Computed values

DFT-PBEsol run on Al1 Co4 Nb1 in No. 216, 1 + 1 superlattice finished: volume per atom = 11.7 Å³ per atom
DFT-HSE06 run on ordered Cs0.5Rb0.5MgSb in No. 99 finished: volume per atom = 35.7 Å³ per atom
DFT-r2SCAN run on In1 O3 Sb1 in No. 161 finished: volume per atom = 15.8 Å³ per atom
HISS run on antiperovskite Sr3SnO in Pm-3m finished: volume per atom = 27.0 Å³ per atom
PET-OMat-S (machine-learned potential) run on ordered MgPtAl0.5Ga0.5 in No. 187, 1 + 1 superlattice finished: volume per atom = 16.5 Å³ per atom
DFT-r2SCAN run on N2 Ta1 Ti1 V1 Zr1 in No. 28, 2 + 2 superlattice finished: volume per atom = 12.8 Å³ per atom
DFT-r2SCAN run on Au1 Cd1 Ti2 in No. 11, 4 + 4 superlattice finished: volume per atom = 17.7 Å³ per atom
DFT-PBEsol run on Co1 Nb3 in No. 223 finished: volume per atom = 15.8 Å³ per atom